DFT (PBEsol) predicts that a N-for-Ge substitution in Si$_4$Ge$_3$C (#215) (1 in 12) has a substitution energy E$_{sub}$ of -0.09 eV.

rVV10 predicts that GePtS2Se2 (P2/m) has an avg. interlayer spacing of 5.560 angstrom.

HSE06@PBE predicts that MgPbO$_2$ (magnesium lead oxide) (#99) has a theoretical largest gap near E$_F$ of 2.456 eV and a theoretical highest occupied to lowest unoccupied eigenvalue gap of 2.456 eV.

revPBE+D3(BJ) predicts that a (0001)-oriented β-germanium(IV) nitride surface (#176) (4.6 Å film) has an E$_{vac}$ − E$_{VBM}$ of 5.85 eV.

DFT (PBE) gives the (100) surface plane of HfNi$_2$Si$_2$ (hafnium nickel silicide) (#139) (7.4 Å film) a DOS within ~0.2 eV of E$_F$ of 0.822 states/eV per atom.

r2SCAN meta-GGA predicts that the neutral B interstitial in L10 NiFe (32-atom cell) has a DOS within ~0.4 eV of E$_F$ of 0.550 states/eV per atom, a spin polarization near the Fermi level of -49.91 %, a total spin moment m$_s$ of the cell of 54.12 μ_B and a maximum local spin moment of 2.910 μ_B.

DFT (PBEsol) gives Zr2PbSiO8 (I-4m2) a formation energy per atom of -2.58 eV per atom.

PBE+D3(BJ) predicts that a 2D sheet of In$_3$GaSe$_4$ (indium gallium selenide) (#8) (2 layers) has a cleaving energy of 0.31 J/m2.

HSE06 hybrid DFT predicts that Ca3GeS (Imma) has a theoretical bandgap of 1.09 eV.

DFT-LDA gives InGaSeTe (#8) a mean atomic volume of 29.0 Å³ per atom.

DFT (PBEsol) predicts that a neutral Si vacancy (site 2 of 2) in TaTi3Si4 (Pmmm) (32-atom cell) has a DOS within ~0.4 eV of E$_F$ of 0.650 states/eV per atom.

DFT (PBEsol) predicts that Ta$_2$TiVSe$_8$ (tantalum titanium vanadium selenide) (#12) has a formation energy per atom of -0.73 eV per atom.